## orthorhombic platinum silicide (001) (Pnma), 6.0 Å thick film
LDA results
electronic density of states near the Fermi level (within about 0.2 eV): 0.547 states/eV per atom

## Fe5CoNi4 (P2/m), (110) surface, 4.3 Å film
PBEsol results
E_surf: 2.84 J m-2

## MnCr2O4 (I41md), neutral Mn-on-Cr antisite, 28-atom cell
PBEsol results
cell spin magnetic moment: 1 μ_B
maximum atom-resolved spin moment: 4.195 μ_B

## Ga2Al3AsSb4 (Imm2)
PBE results
mean atomic volume: 28.8 Å³ per atom

## B20 rhodium germanide (001), 7.3 Å thick film
r2SCAN results
work function φ: 4.60 eV

## w-aluminum nitride (10-10), 10.8 Å thick film
PBEsol results
average nearest-neighbor distance: 1.840 Å
distance between the top and bottom atomic planes of the slab: 8.902 Å
minimum interatomic distance: 1.770 Å

## Sr2HfZrO6 (100) (I4/m), 5.7 Å thick film
PBEsol results
ionization potential: 5.35 eV

## YSc4Al2InN8 (Pm)
HSE06 results
computed band gap: 1.85 eV

## Ni2Cu3Al5 (P4/mmm), (110) surface, 6.2 Å film
PBE results
average nearest-neighbor distance: 2.512 Å
distance between the top and bottom atomic planes of the slab: 4.352 Å
minimum interatomic distance: 2.420 Å

## In4AlAs4Sb (Cm), neutral Sb self-interstitial (Sb_i), supercell size: 30 atoms
PBEsol results
maximum displacement of a host atom from its unrelaxed position: 1.912 Å

## Li2ScBiS4 (010) (C2/m), 5.7 Å thick film
SCAN results
remark: doubtful: it includes the strain energy of another functional's geometry
E_surf: 0.90 J m-2

## zinc blende ZnS
PBEsol results
vL (polycrystal): 5.459 km s⁻¹
aggregate shear-wave velocity VS: 2.861 km s⁻¹
ΘD (elastic): 356.1 K
experiment: longitudinal speed of sound = 5.31 km/s (sphalerite, mean value for mineral), transverse speed of sound = 2.56 km/s (sphalerite, mean value for mineral), Debye temperature = 315 K (cubic, 300 K)

## diamond-cubic germanium (001), 10.1 Å slab, dangling bonds saturated with H
HSE06 results
computed band gap: 1.81 eV

## TiTaSi4 (Amm2), Ge-on-Si substitution (Ge_Si) (site 3 of 4), dopant: Ge, 5%
rev-vdW-DF2 results
electronic density of states near the Fermi level (within about 0.4 eV): 0.408 states/eV per atom

## Ge3Si3N8 (R3), neutral Si-on-Ge antisite, 28-atom cell, from the pure elements
r2SCAN results
formation energy E_f: -2.62 eV

## Hf4PtS8Se2 (Cm), ultrathin sheet, thickness 1 layer
PBE results
electron affinity: 5.05 eV

## Ba4ZrO6 (R-3c)
SevenNet-0 (machine-learned potential) results
formation energy from the elements: -2.85 eV per atom

## TiMoCo6 (P-6m2), neutral H at an interstitial site (H_i), 24-atom host supercell, chemical potentials taken from the elemental phases
r2SCAN+rVV10 results
formation energy E_f: 0.03 eV

## Ga2PSb (R-3m), (11-20) surface, 5.6 Å film
optB88-vdW results
electronic density of states near the Fermi level (within about 0.2 eV): 0.583 states/eV per atom

## VCo2Sn (Fm-3m)
r2SCAN results
electronic density of states near the Fermi level (within about 0.2 eV): 0.811 states/eV per atom
⟨vF⟩: 1.729 10⁵ m/s
spin polarization near EF: 100 %
maximum atom-resolved spin moment: 1.189 μ_B

## PbSn3O4 (Amm2), sheet, 1 layer
LDA results
computed band gap: 2.56 eV

## ScBi2AlO6 (R3)
LDA results
remark: doubtful
mh* (harmonic average over directions): 1.656 m₀

## α-zirconium (10-11), 12.1 Å thick film
PBEsol results
work function φ: 3.94 eV
experiment: Zr (P63/mmc): work function = 3.93 eV (photoelectric)

## niobium gallium carbide (10-10) (P6_3/mmc), 5.4 Å thick film
MACE-MPA-0 (machine-learned potential) results
E_surf: 2.30 J m-2

## Hf2TiN3 (10-10) (P-3m1), 5.4 Å thick film
PET-OMAD-S (machine-learned potential) results
E_surf: 2.86 J m-2

## Bi4Sb2Te9 (C2/m), sheet, 1 layer
PBE+D3(BJ) results
computed lowest direct band-gap energy E_dir: 1.114 eV

## KMg3ZnAsO3 (Amm2)
WC results
remark: doubtful
mh* (harmonic average over directions): 0.753 m₀

## CdZnSeTe (11-20) (R3m), 12.7 Å thick film
PBE results
ionization potential: 5.11 eV

## TaZrN, (100)-oriented slab, roughly 8 Å in thickness, outermost Zr sites occupied by Al
PBEsol results
electronic density of states near the Fermi level (within about 0.2 eV): 0.505 states/eV per atom

## AgCuAl (C2/m)
EAM (force field) results
remark: doubtful: it relaxed to a cell whose proportions differ from the given one's by over 8%
lowest ω_opt(Γ) (< 0 if imaginary): 71.54 cm^-1

## gray antimony (Sb), (11-20) surface plane, 6.6 Å thick film
PBE results
ionization potential: 4.68 eV

## InGaPAs (R3m)
PBE results
unit cell dimension a: 4.131 Å
c: 20.41 Å
calculated density: 4.796 g/cm3
average nearest-neighbor distance: 2.506 Å
minimum interatomic distance: 2.479 Å